With r2SCAN + transition-state theory with a kT/h prefactor, we obtain for a Si3≡Si• dangling bond near the HfSiO₄/Si(001) interface (0.6 Å into the Si from interface 1, the upper (001) face of Si against HfSiO4, total charge -1, reaction: Si-H + H in a bond of the channel → bare Si + H2) (remark: one path at one site in one model; the bonds that change differ from those named; the same calculation in HSE06 missed its lab check) a lg(k_f/s⁻¹), ZPE-corrected, at 125 °C of 4.3, a lg(k_f/s⁻¹), ZPE-corrected, at 400 °C of 8.0, a log10 k_−1 (k_−1 in s⁻¹, reverse step, ZPE-corrected) at 125 °C of 3.6 and a log10 k_−1 (k_−1 in s⁻¹, reverse step, ZPE-corrected) at 400 °C of 7.6.

Calculations on dissolved Ge in TiSi2 (Cmcm) (rich limits set by the pure elements or spontaneous vacancies, ignoring other compounds) with r2SCAN (remark: not checked against measurements) yield an equilibrium E_a for interstitial diffusion from the ground-state site, Ti-rich of 6.54 eV and an equilibrium E_a for interstitial diffusion from the ground-state site, Si-rich of 5.83 eV.